Computed values

Within r²SCAN, Mg3In2Ge3 [Immm] (on the lattice of Mg3In2Sn3) (remark: doubtful: a control may not isolate what it is meant to, or may not be quite as described) is found to have a mean distance to the closest neighbouring atom of 3.083 Å and an average of the 12 shortest interatomic distances from the Ge site of 3.206 Å. Within r²SCAN+D3(BJ), Ti4S5Se2Te [P3m1] (on the lattice of Mo4S5Se2Te) is found to have a mean distance to the closest neighbouring atom of 2.461 Å and an average of the 6 shortest interatomic distances from the Ti site of 2.484 Å. Within r²SCAN, Hf$_2$NiCu$_3$AlGa [No. 156] (biaxially strained by +2.25% in the (0001) plane, cell otherwise fixed) is found to have a mean distance to the closest neighbouring atom of 2.550 Å, a shortest Ga–neighbor distance in the first coordination shell of 2.507 Å and a longest center-to-vertex distance in the Ga coordination polyhedron of 2.575 Å. Within r²SCAN, CuTlTe2 [I-42d] (+1.12% shear strain between [100] and [001]) is found to have a mean distance to the closest neighbouring atom of 2.658 Å, a shortest Te–neighbor distance in the first coordination shell of 2.573 Å and a longest center-to-vertex distance in the Te coordination polyhedron of 2.578 Å.